According to r²SCAN+rVV10, Ca2CoSi (R3m) has a resistivity times mean free path along worst axis of 37.1 ×10⁻¹⁶ Ω m². At the DFT (r2SCAN) level, hexagonal SrCu₄Al₆ (No. 187) shows a resistivity times mean free path along worst axis of 26.4 ×10⁻¹⁶ Ω m². At the DFT (r2SCAN) level, Sc3Pd2Al7 (R-3m) shows a resistivity times mean free path along worst axis of 28.3 ×10⁻¹⁶ Ω m². According to DFT (r2SCAN), tetragonal YNiIrSi₂ (No. 119) has a resistivity times mean free path along worst axis of 22.9 ×10⁻¹⁶ Ω m².